- B33 TiNi (Cmcm): r2SCAN meta-GGA mass density 6.54 g cm⁻³, signed distance to the hull of all other phases (positive above) -32 meV atom⁻¹, energy of cohesion 5.07 eV/atom, density of states at the Fermi energy 0.38 per eV per atom; vs experiment: TiNi (austenite, Pm-3m): density = 6.45 g/cm³ (typical value for wire)